DFT results

gas-phase dissociative electron attachment e⁻ + 1-C4F8 → CF3CF2CFCF + F⁻, parent molecule: octafluoro-1-butene
functional: PBE0-D3(BJ)//ωB97X-D3(BJ)
remark: not checked against measurements
thermochemical threshold Eth(0 K): 2.11 eV

AlCl + I⁺ + 2e⁻ channel in the electron ionization of gas-phase AlClI
functional: r2SCAN-D4//ωB97X-D3(BJ)
remark: not checked against measurements
thermochemical threshold Eth(0 K): 12.30 eV

dissociative attachment process e + MoO2Cl2 → O⁻ + MoOCl2 in the gas phase
functional: PBE0-D3(BJ)//ωB97X-D3(BJ)
remark: not checked against measurements
thermochemical threshold Eth(0 K): 4.49 eV

the gas-phase ion-pair formation e⁻ + CHF=CF → C2F2⁺ + H⁻ + e⁻, parent molecule: 1,2-difluorovinyl radical
functional: PBE0-D3(BJ)//ωB97X-D3(BJ)
remark: not checked against measurements
thermochemical threshold Eth(0 K): 13.02 eV

ion-pair production in the gas phase (e + AsHF2 → AsHF⁺ + F⁻ + e)
functional: r2SCAN-D4//ωB97X-D3(BJ)
remark: not checked against measurements
thermochemical threshold Eth(0 K): 10.72 eV

gas-phase ion-pair formation e⁻ + SiCpCl2 → SiCl2⁻ + Cp⁺ + e⁻
functional: CCSD(T)//ωB97X-D3(BJ)
remark: not checked against measurements
thermochemical threshold Eth(0 K): 8.53 eV

dissociative electron attachment to gas-phase WF producing W⁻ and F
functional: PBE0-D3(BJ)//ωB97X-D3(BJ)
remark: not checked against measurements
thermochemical threshold Eth(0 K): 4.49 eV

the gas-phase ion-pair formation e⁻ + NiF(dmamp) → NiF⁻ + dmamp⁺ (rearranged) + e⁻, dmamp: 1-dimethylamino-2-methyl-2-propoxo
functional: B2GP-PLYP-D3(BJ)//ωB97X-D3(BJ)
remark: not checked against measurements; a ground state's spin is unsure
thermochemical threshold Eth(0 K): 7.97 eV